Nb3Co3Ge2Si (space group P-62m) by PET-OMat-S (machine-learned potential) => bulk modulus B_0 188 GPa